Computed values

Pb$_{3}$SSe$_{2}$ (space group P$\bar{3}$m1, no. 164), -1.5% biaxial strain in the (0001) plane by DFT (r2SCAN) → lattice constant a 4.256 Å, lattice constant c 10.74 Å, density 7.995 g/cm³, mean distance to the nearest neighbour 3.028 Å, shortest distance from S to its first shell of neighbours 2.990 Å, longest distance from S to its first shell of neighbours 2.990 Å